First-principles data

(21-30) 180° domain wall in wurtzite CuBr, IDB* wall with one kink per 2.5 unit cells, moving by kink propagation by r2SCAN (remark: not checked against measurements; the functionals may have ended in unlike forms of the wall) → wall energy 11.6 mJ/m²